First-principles data

Compound  Space group  Case  experiment  Functional  Remark  Result
monoclinic CuHgBeAlTe4  Pc  interstitial H  -  r2SCAN, against HSE06's band edges  -  donor ionisation energy (EC − ED) 1.15 eV; depth of the defect's deepest level from the nearer band edge 0.69 eV; acceptor transition level relative to the valence band maximum 0.69 eV; formation energy of interstitial H⁺ with the Fermi level at the valence band maximum 1.15 eV
tetragonal Sr5O2(AsO4)2  P4212  -  -  HSE06 hybrid DFT  -  E_form -2.4 eV atom⁻¹
Ni9Pt  P4/m  -  -  r2SCAN meta-GGA  -  largest atomic magnetic moment 0.88 μB; spontaneous magnetization 0.75 T; magnitude of the spin polarization at the Fermi level 76 %; magnetic energy difference ΔE = E_other − EFM (lowest-energy other order) 71 meV per magnetic atom
tetragonal SrNd2Co2ThO8  P4/mmm  (103) face  -  r2SCAN meta-GGA  -  specific surface energy 1.1 J m⁻²
rhombohedral thallium indium sulfide  R-3m  -  -  HSE06 with spin-orbit coupling where it matters, averaged at 300 K, over all directions  -  average hole effective mass (HSE06) 0.36 m₀
tetrahedrite-type Cu12Sb4Se13  -  element: Cu, temperature: 600, vacancies: 0  -  PET-OMat corrected by r2SCAN, by classical dynamics  -  log Dtr (or upper bound) for Cu in the ideal lattice at T = 600 K -7.12 log₁₀ of cm²/s; activation energy for Cu diffusion in the perfect crystal from MD with a DFT-corrected potential 0.60 eV
orthorhombic BT4  Pmmn  -  -  HSE06 hybrid DFT  -  E_form -3.2 eV atom⁻¹
trigonal ScAl2AsTe3  P3m1  (0001) face  -  r2SCAN+rVV10  may be polar  specific surface energy 0.2 J m⁻²
monoclinic zinc tin diphosphide  Cm  -  ZnSnP2 (chalcopyrite, I-42d): band gap = 1.45 eV  r2SCAN meta-GGA  -  calculated electronic band gap 0.7 eV
trigonal MnIrTe4  P-3m1  -  -  DFT (PBEsol)  -  V/N 24 Å³/atom
hexagonal PaTc3B2  P6/mmm  -  -  r2SCAN meta-GGA  -  net magnetization 0.0 μB/atom
Lu3Y2Ge3  P63/mcm  -  -  r2SCAN meta-GGA  -  modulus of elasticity in shear 57 GPa; E-modulus 138 GPa
AlAsO4  Cmmm  -  -  r2SCAN meta-GGA  -  electronic dielectric permittivity εel (r2SCAN meta-GGA) 3.70
tetragonal K4Na14Ba9O18  P4mm  -  -  r2SCAN+rVV10  -  density 4.29 g/cm^3; E_hull (compound itself excluded from the hull) 10 meV per atom; energy of cohesion 3.95 eV atom⁻¹
orthorhombic La2AgPd5S8  Pmmm  -  -  DFT (PBEsol)  -  E_form -1.0 eV atom⁻¹
orthorhombic V2TeO7  Pca21  -  -  r2SCAN+rVV10  -  ε_STH − ε_VBM 2.15 eV; hole self-trapping energy 0.87 eV